## α-cristobalite SiO₂(101) slab with 4.9 single Si–OH groups per square nanometer of surface, reaction O-H* + GeCl4 + pyridine → O-GeCl3* + pyridine·HCl (first ligand exchange), in-plane supercell area of 1.63 nm²
transition-state theory on rev-vdW-DF2//r2SCAN+rVV10 results
remark: r2SCAN+rVV10 missed its lab check on barriers; the products lie above the transition state
log10 of the first-order rate constant in s⁻¹ for barrier crossing from the adsorbed state at 100 °C: 5.3
log10 of the first-order rate constant in s⁻¹ for barrier crossing from the adsorbed state at 200 °C: 6.6
log10 of the first-order rate constant in s⁻¹ for barrier crossing from the adsorbed state at 300 °C: 7.5
log10 of the first-order rate constant in s⁻¹ for barrier crossing from the adsorbed state at 400 °C: 8.1